Q: What does HISS give for the (0 1 0) surface of monoclinic ordered Sc0.25In0.25Al0.5N [C2/m, no. 12] (7.6 Å film)?
A: The conduction band minimum below the vacuum level is 3.66 eV.

Q: What does HSE12 give for the (001) surface of Ba5Bi2O2 [C2/m] (15.5 Å film)?
A: The conduction band minimum below the vacuum level is 1.72 eV.

Task: estimate the hybrid DFT (HSE06) result for the (1 0 1) surface of tetragonal Rb2TeBr6 (rubidium hexabromotellurate) [I4/m, no. 87] (6.2 Å film).
Answer: conduction band minimum below the vacuum level 3.51 eV

Task: estimate the HISS result for Mg substituting for Li in a sheet of Li2PdI6 (1 in 8).
Answer: conduction band minimum below the vacuum level 5.69 eV

Q: What does vdW-DF3-opt1 give for the (0 0 1) surface of monoclinic BaSiSe3 [C2/m, no. 12] (10.7 Å film)?
A: The conduction band minimum below the vacuum level is 2.85 eV.

Q: What does DFT (PBEsol) give for the (1 0 1) surface of tetragonal silver cadmium iodide [I-42m, no. 121] (11.3 Å film)?
A: The conduction band minimum below the vacuum level is 3.80 eV.

Q: What does hybrid DFT (HSE06) give for the (0 1 0) surface of monoclinic ScAlO3 (scandium aluminate) [P21/m, no. 11] (11.3 Å film)?
A: The conduction band minimum below the vacuum level is 1.40 eV.

Task: estimate the v2-sregTM result for a sheet of orthorhombic BSe (boron monoselenide) [Fmm2, no. 42] (3 layers).
Answer: conduction band minimum below the vacuum level 3.11 eV

Q: What does DFT (r2SCAN) give for the (0 1 0) surface of monoclinic LaBiO2Se [P21/m, no. 11] (8.1 Å film)?
A: The conduction band minimum below the vacuum level is 1.79 eV.

Task: estimate the HSEsol result for the (110) surface of HgPb2Br4 [C2/m] (12.7 Å film).
Answer: conduction band minimum below the vacuum level 3.83 eV

Task: estimate the DFT (PBEsol) result for the (0 1 0) surface of orthorhombic AuSn4Sb3 [Pmn21, no. 31] (8.0 Å film).
Answer: conduction band minimum below the vacuum level 4.36 eV

Task: estimate the DFT (r2SCAN) result for the (0 1 0) surface of orthorhombic Pb2SnS3 [Pmmn, no. 59] (6.2 Å film).
Answer: conduction band minimum below the vacuum level 3.46 eV

Q: What does DFT (r2SCAN) give for the (0 0 1) surface of tetragonal K4InBr5 [I4/m, no. 87] (13.1 Å film)?
A: The conduction band minimum below the vacuum level is 1.21 eV.

Task: estimate the HSE06@PBE result for the (0001) surface of ilmenite zinc metastannate (9.4 Å film).
Answer: conduction band minimum below the vacuum level 4.33 eV

Task: estimate the DFT-LDA result for the (100) surface of CaPtH4 [Immm] (11.6 Å film).
Answer: conduction band minimum below the vacuum level 4.22 eV

Q: What does hybrid DFT (HSE06) give for the (11-20) surface of rhombohedral NaZr2AsTe2 [R-3m, no. 166] (4.0 Å film) (remark: doubtful: this k-mesh is coarse for a metal)?
A: The conduction band minimum below the vacuum level is 3.96 eV.

Q: What does DFT (PBEsol) give for the (10-10) surface of Cs3AuO [P63/mmc] (6.7 Å film)?
A: The conduction band minimum below the vacuum level is 1.57 eV.

Task: estimate the HSE12s result for the (0 0 1) surface of monoclinic GeTe2 (germanium ditelluride) [C2/c, no. 15] (11.5 Å film) (remark: doubtful: this k-mesh is coarse for a metal).
Answer: conduction band minimum below the vacuum level 4.73 eV

Task: estimate the hybrid DFT (HSE06) result for the (0001) surface of Sc2Te3 [R-3c] (9.9 Å film).
Answer: conduction band minimum below the vacuum level 4.54 eV

Task: estimate the DFT (PBEsol) result for the (010) surface of BaAu2GeTe4 [I222] (11.9 Å film).
Answer: conduction band minimum below the vacuum level 4.62 eV

Q: What does DFT (PBEsol) give for the (0 1 0) surface of monoclinic Rb4Au2O [C2/m, no. 12] (10.8 Å film)?
A: The conduction band minimum below the vacuum level is 2.00 eV.

Q: What does DFT-LDA give for the (0 1 0) surface of monoclinic TlInF3 [C2/m, no. 12] (6.5 Å film)?
A: The conduction band minimum below the vacuum level is 3.91 eV.

Q: What does DFT (PBEsol) give for the (1 0 0) surface of tetragonal RaSr2F6 [I4/mmm, no. 139] (8.4 Å film)?
A: The conduction band minimum below the vacuum level is 1.01 eV.

Q: What does DFT (r2SCAN) give for the (010) surface of Cd3SSe2 [Cc] (12.7 Å film)?
A: The conduction band minimum below the vacuum level is 4.38 eV.